First-principles data

A neutral S vacancy (3-fold site) in a sheet of Sb2STe2 (40-atom cell) was studied in HSE06 hybrid DFT (remark: doubtful: the cells may differ in a second way, such as a distortion that only some of them made, so their differences needn't come from the stated change), where its CBM depth below vacuum equals 4.2 eV.
Within r2SCAN+SOC, a Zn(Au)^0 center in hexagonal Ba4Rh2AuZn (P-6m2, No. 187) (supercell of 32 atoms) is found to have a near-Fermi-level density of states (DOS, window half-width ≈ 0.4 eV) of 0.721 states/eV per atom.